Computed values

DFT-LDA run on LuCoGa₅ in P4/mmm, tetragonal, under uniaxial strain of -1% in the [001] direction finished: V/N = 15.5 Å³/atom